Computed values

crystal	symmetry	system	method	remark	isotropic ⁹¹Zr hyperfine coupling a [MHz]
monoclinic ZrO2	P21/c	Al on Zr's site next to La on Zr's site, charge -1, spin 1/2, about C1 symmetry, nucleus: Zr with 7 O at 2.03 to 2.36 Å, 2.15 Å from the atom with the most spin	HSE06	this charge is never the stable one; the isotropic part is numerically unsure by about 3 MHz; the isotropic part lacks core polarization	14.1